Computed values

bare Co(0001) versus amorphous SiO2 with 4.1 OH per nm², initial uptake of MoCl5 after the inhibitor 3-hexyne (100 Pa; a full layer wherever it stays), precursor at 10 Pa; transition-state theory on optB88-vdW//r2SCAN+rVV10 (no better than guessing on published processes) (remark: r2SCAN+rVV10 missed its lab check on sticking probabilities; first steps on ideal surfaces, not a film's selectivity; one patch of a glass that a learned potential made; the limits are for a further step that takes 1 s or no time; the slab has a lower form; this approach missed its lab check on selectivity; uptake on Co(0001) is rough; uptake on SiO2 may be too low); lower estimate of log10 of the relative uptake rate, Co(0001) vs. SiO<sub>2</sub>, at T = 250 °C: -3.4; lower estimate of log10 of the relative uptake rate, Co(0001) vs. SiO<sub>2</sub>, at T = 400 °C: -6.3; lower estimate of log10 of the relative uptake rate, Co(0001) vs. SiO<sub>2</sub>, at T = 550 °C: -7.7; upper bound for the uptake rate on Co(0001) relative to that on SiO<sub>2</sub>, as log10, at 250 °C: 0.0; upper bound for the uptake rate on Co(0001) relative to that on SiO<sub>2</sub>, as log10, at 400 °C: 0.4; upper bound for the uptake rate on Co(0001) relative to that on SiO<sub>2</sub>, as log10, at 550 °C: 1.0